Calculations on a Hf atom (bonded to 7 O at 2.02 to 2.54 Å; 3.4 Å into the amorphous HfO2 from the electrode's outer plane) in a stack of TiN(001)/a-HfO2/TiN(001) stack with 5.2 extra O atoms per nm² with r2SCAN ΔSCF (remark: atoms' shifts narrowly missed their lab check; one small model of the interface; the stack has a lower, rebuilt form; the oxide's binding energies are probably too high) yield an E_B^F(Hf 4f, solid) − E_B^V(Hf 4f, HfF4 gas) of -8.72 eV.